Calculated properties

We ran r²SCAN+rVV10 on the band of the umbrella of CH3 bonded to Mo and Si (mixed with the antisymmetric deformation of CH3 bonded to Mo and Si; 3 modes per cell) at the reacting site after the step SiMe3(NMe2) → SiMe3* + NMe2* on pristine Mo(110) slab (1.1 nm² per periodic cell) (remark: such values missed their lab check in r2SCAN+rVV10; the product may have lower forms) and found that its harmonic wavenumber of the band's lowest mode is 1300 cm-1 and its harmonic wavenumber of the band's highest mode is 1341 cm-1. When Ir(C<sub>2</sub>H<sub>4</sub>)(ads) → Ir(ads) + C<sub>2</sub>H<sub>4</sub>(ads) on IrAl(110), mixed Al/Ir termination, AlCl precoverage 5.9 nm⁻² (slab cell with a surface area of 1.02 nm²) is calculated with harmonic transition-state theory on r²SCAN+rVV10//rev-vdW-DF2 (remark: the same calculation in rev-vdW-DF2 missed its lab check on clean surfaces' barriers; the layer rearranges into a higher form than its reference, and a lower one may exist; only an estimate, as no saddle converged), the log10 of the forward rate constant in s⁻¹ (200 °C) is -9.4, the log10 of the forward rate constant in s⁻¹ (300 °C) is -5.6 and the log10 of the forward rate constant in s⁻¹ (400 °C) is -3.0. We ran r²SCAN-D4/SMD//B3LYP-D4 on the aqueous cleavage of the Si-O bond of Si(OH)3-OC2H5 (a cluster model of deposited SiO2) by HF (3 further explicit waters, etchant at 1 mol/L, associative path) (remark: this method missed its lab check) and found that its Gibbs energy of the reactant complex relative to the separated reactants (25 °C) is 8.4 kJ/mol, its Gibbs energy of the first transition state relative to the separated reactants (Si-F forms, 25 °C) is 58.4 kJ/mol, its Gibbs energy of the first intermediate relative to the separated reactants (adduct, 25 °C) is 40.5 kJ/mol, its Gibbs energy of the second intermediate relative to the separated reactants (adduct, 25 °C) is 16.0 kJ/mol, its Gibbs energy of the third transition state relative to the separated reactants (Si-O breaks, 25 °C) is 21.0 kJ/mol and its Gibbs energy of the product complex relative to the separated reactants (25 °C) is -10.0 kJ/mol. When the O PKA in InGaZnO<sub>4</sub> (layered, Ga/Zn ordering, b < a < c, PKA with 2 Ga and 2 Zn nearest neighbours, 182 atoms, 0 K, fired about 3° off the backward direction of one bond, 62° from the closest bond, 102° from [001], track passing 1.0 Å from the O atom 4.2 Å ahead, one simulation of a 15.7 eV kick) is calculated with r²SCAN molecular dynamics (remark: may be off, as a trajectory didn't conserve energy well; may depend on the k-points and the cell's size), the potential energy over the perfect crystal's (at 313.59 fs) is 9.63 eV and the potential energy over the perfect crystal's (at 467.34 fs) is 8.56 eV. We ran TASK on r²SCAN geometries on AlP (F-43m) with S on 1.56% of the P sites (3.8×10²⁰ cm⁻³) (periodic array of neutral dopants, at the undoped r2SCAN lattice, no spin-orbit coupling) (remark: not checked against measurements) and found that its shift on doping of the lowest level into which the conduction band edge splits is -0.102 eV, its spectral weight of the lowest level into which the conduction band edge splits is 32 %, its shift on doping of the second-lowest level into which the conduction band edge splits is -0.018 eV and its spectral weight of the second-lowest level into which the conduction band edge splits is 67 %. We ran PBE0-D3(BJ)//ωB97X-D3(BJ) on SiF<sub>2</sub>(CH<sub>3</sub>)<sub>2</sub> + HF → SiF<sub>3</sub>CH<sub>3</sub> + CH<sub>4</sub> (gas-phase protonolysis) (remark: the same calculation in ωB97M-V missed its lab check on activation energies) and found that its activation enthalpy at 298 K (from separated reactants, singlet path) is 125.6 kJ/mol. When H<sub>2</sub>O<sub>2</sub>* → 2 OH* on CH<sub>2</sub>CHCH<sub>2</sub>-precovered Rh(111) (3.0 CH<sub>2</sub>CHCH<sub>2</sub>/nm²) (slab cell with a surface area of 1.01 nm²) is calculated with r²SCAN+rVV10//rev-vdW-DF2 (remark: not checked against measurements; the slab's lower magnetic state isn't used), the reaction energy (each species adsorbed separately) is -3.07 eV. We ran r²SCAN on HSE06 geometries on the complex formed by a vacant Ga site and Mn at the Ga position in wurtzite GaN (charge +1, spin 2, about C1 symmetry, nucleus: Mn with 4 N at 1.68 to 1.86 Å, part of the defect and with the most spin) (remark: a state with opposed spins is lower; the ground state is unsure) and found that its net spin on the atom (in its Voronoi cell) is 1.935 electrons. We ran TASK on In_Hf near the a-HfO<sub>2</sub>/a-InGaZnO<sub>4</sub> interface (1.5 Å deep in the a-HfO<sub>2</sub> layer measured from interface 1, bonded to 6 O) (remark: one site in one model; includes a wider rearrangement of the stack; involves a charge at which the stack's own anions bond to each other; not converged with the cell's size; the same calculation in HSE06 missed its lab check) and found that its effective correlation energy U (charge 0) is -1.33 eV. When La at the Hf position in hafnon (HfSiO<sub>4</sub>) (charge +1, spin 1, about C1 symmetry, nucleus: O with 1 Si at 1.60 Å, 1 Hf at 2.12 Å and 1 La at 2.44 Å, 2.41 Å from the atom with the most spin) is calculated with hybrid DFT (HSE06) (remark: the defect's images may have set the spin's place), the principal ¹⁷O hyperfine value (smallest in size) is 5.34 MHz, the principal ¹⁷O hyperfine value (middle in size) is 5.51 MHz, the principal ¹⁷O hyperfine value (largest in size) is -19.1 MHz and the core-polarization part of the isotropic ¹⁷O hyperfine coupling is 6.87 MHz. When a C atom (in C2H6Al; bonded to 3 H and Al; one of 2 alike) of the adsorbed product of the step AlMe3 → AlMe2* + Me* on bare Ge(100), with buckled dimers (p(2×2)) (coverage 0.78 per nm²) is calculated with HSE06 ΔSCF on r²SCAN+rVV10 geometries (remark: not checked against measurements; the product may have lower forms), the core-level C 1s binding-energy shift (relative to C bonded to 3 H and Al in gaseous AlMe3) is -1.74 eV. When a gain peak (mostly the antisymmetric C-H stretch of CH3 bonded to Ga) in the infrared difference spectrum (after less before, reacting groups only, field normal to the surface, 20 cm-1 line width) of the step Ga(CH3)3(g) → Ga(CH3)2* + CH3* (at two bonded surface atoms (bare Si and bare Si)) on otherwise H-passivated (110) surface of Si (1.3 nm² per periodic cell) is calculated with r²SCAN+rVV10 (remark: not checked against measurements; the product may have lower forms), the infrared intensity gained (per cell, as that of one line of the same height) is 7.9 km/mol. We ran DFT (r2SCAN) on the complex formed by a vacant O site and Nb at the Hf position in monoclinic HfO<sub>2</sub> in #14 (most favourable atomic arrangement for each defect charge) (remark: not checked against measurements) and found that its transition level above valence band (+1/0) is 3.19 eV, its pressure coefficient of the transition level's height above the valence band (+1/0) is 9 meV/GPa and its pressure coefficient of the transition level's depth below the conduction band (+1/0) is -4 meV/GPa. We ran DFT (r2SCAN) on Hf diffusion by exchange with a vacancy in NbSi<sub>2</sub> in #180 (substitutional on the Nb site, paired with a Nb vacancy, chemical potentials limited by the elemental phases or spontaneous vacancy formation, competing compounds neglected) (remark: this method missed its lab check; an upper bound; diffusion in real samples may be far faster) and found that its activation energy of diffusion with equilibrium vacancies (Nb-rich) is 8.75 eV and its activation energy of diffusion with equilibrium vacancies (Si-rich) is 7.14 eV. We ran rev-vdW-DF2 + harmonic transition-state theory on outward transport of boron atoms at the Al<sub>3</sub>Ti (110) facet terminated by aluminum (1.4 B atoms/nm², from the lowest-energy site at a depth of 2.15–5 Å to the lowest-energy site within 2.15 Å below the surface) (remark: not checked against measurements) and found that its log10 of the rate constant in s⁻¹ (200 °C) is 1.4, its log10 of the rate constant in s⁻¹ (300 °C) is 3.4 and its log10 of the rate constant in s⁻¹ (400 °C) is 4.8. We ran r²SCAN+rVV10 on the band of the antisymmetric C-H stretch of CH3 bonded to C (4 modes per cell) at the reacting site after the step O-H* + SiMe3(NEt2) → O-SiMe2(NEt2)* + CH4 on amorphous SiO<sub>2</sub> with a surface OH density of 4.1 nm⁻² (1.5 nm² per periodic cell) (remark: such values missed their lab check in r2SCAN+rVV10; one small patch, and a learned potential made the glass; the product may have lower forms) and found that its harmonic wavenumber of the band's lowest mode is 3095 cm-1 and its harmonic wavenumber of the band's highest mode is 3123 cm-1.